crystal  case  functional  remark  ETS relative to the separated reactants [eV]  ΔE‡ (from the adsorbed state) [eV]  ΔEr for forming the adsorbed products from the non-interacting reactants [eV]  E(separated products) − E(separated reactants) [eV]
amorphous SiO2 with 4.1 OH per nm²  reaction [C2H3O2]* + HfCp(OMe)3 → OMe* + [C2H3O2]Hf(C5H5)(OMe)2 (HfCp(OMe)3 = (cyclopentadienyl)trimethoxohafnium) at a full inhibitor layer of acetic acid (bound by AcOH + OH* → C2H3O2* + H2O; 3.4 per nm²), 1.45 nm² cell  r2SCAN+rVV10  not checked against measurements; one patch of a glass that a learned potential made; the slab has a lower form  -0.10  0.77  -1.39  -0.41